First-principles data

HSE12s run on PtAl3 in Pnma, (100) surface, 13.7 Å film finished: theoretical bandgap energy = 0.00 eV